First-principles data

monoclinic Ba₄PoI₄ (C2/m) was studied in rev-vdW-DF2, where its density of electronic states g(E) within roughly 0.2 eV on either side of the Fermi level equals 0.472 states/eV per atom.

The (10-10) surface of BaLaTe2 (R-3m) (8.0 Å film) was studied in DFT-PBEsol, where its density of electronic states g(E) within roughly 0.2 eV on either side of the Fermi level equals 0.914 states/eV per atom.

tetragonal MgLaRhSi₂(100) (I-4m2) (10.3 Å slab) was studied in DFT (LDA), where its density of electronic states g(E) within roughly 0.2 eV on either side of the Fermi level equals 0.618 states/eV per atom.

tetragonal W₃GeSi₅(110) (I4mm) (4.6 Å slab) was studied in hybrid DFT (HSE06), where its density of electronic states g(E) within roughly 0.2 eV on either side of the Fermi level equals 0.551 states/eV per atom.

Within HSEsol, the (101) surface of CuSn4 (P4/nbm) (6.4 Å film) is found to have a density of electronic states g(E) within roughly 0.2 eV on either side of the Fermi level of 0.385 states/eV per atom.

tetragonal TiPt₂Al(110) (P4/mmm) (8.0 Å slab) was studied in hybrid DFT (HSE06), where its density of electronic states g(E) within roughly 0.2 eV on either side of the Fermi level equals 0.443 states/eV per atom.

orthorhombic MgY₂(001) (Cmcm) (5.4 Å slab) was studied in r2SCAN+D3(BJ)-ATM, where its density of electronic states g(E) within roughly 0.2 eV on either side of the Fermi level equals 1.239 states/eV per atom.

Within hybrid DFT (HSE06), tetragonal SrPt₄Ga₂(001) (P4₂/mnm) (6.0 Å slab) is found to have a density of electronic states g(E) within roughly 0.2 eV on either side of the Fermi level of 0.371 states/eV per atom.

tetragonal HfTe₄(110) (P4/mcc) (9.2 Å slab) was studied in DFT-PBEsol, where its density of electronic states g(E) within roughly 0.2 eV on either side of the Fermi level equals 0.095 states/eV per atom.

Within DFT-PBEsol, rhombohedral Sb₃Te₂(11-20) (R-3m) (10.5 Å slab) is found to have a density of electronic states g(E) within roughly 0.2 eV on either side of the Fermi level of 0.476 states/eV per atom.

V₂CSn MAX phase was studied in rev-vdW-DF2, where its density of electronic states g(E) within roughly 0.2 eV on either side of the Fermi level equals 0.710 states/eV per atom.

The (100) surface of BaAu2GaAl (I-4m2) (6.7 Å film) was studied in SG4, where its density of electronic states g(E) within roughly 0.2 eV on either side of the Fermi level equals 0.502 states/eV per atom.

The (110) surface of Fe5Ga (C2/m) (10.4 Å film) was studied in DFT (r2SCAN), where its density of electronic states g(E) within roughly 0.2 eV on either side of the Fermi level equals 0.504 states/eV per atom, its spin polarization near E_F equals -35.48 % and its largest atomic spin magnetic moment equals 3.023 Bohr magnetons.

Within DFT (r2SCAN), tetragonal Sc₅Co₄Ga(110) (P4/mmm) (8.8 Å slab) is found to have a density of electronic states g(E) within roughly 0.2 eV on either side of the Fermi level of 0.613 states/eV per atom and a largest atomic spin magnetic moment of 1.238 Bohr magnetons.

monoclinic Y₂Rh₂Zn(100) (C2/c) (4.8 Å slab) was studied in DFT-PBEsol, where its density of electronic states g(E) within roughly 0.2 eV on either side of the Fermi level equals 0.671 states/eV per atom.

The (100) surface of YCo2Ga2 (I4/mmm) (6.0 Å film) was studied in HSEsol, where its density of electronic states g(E) within roughly 0.2 eV on either side of the Fermi level equals 0.650 states/eV per atom.